Within DFT (PBEsol), orthorhombic Al6VY [Cmcm] (Amm2 order with 100% unlike pairs) is found to have an E_f of -0.22 eV atom⁻¹.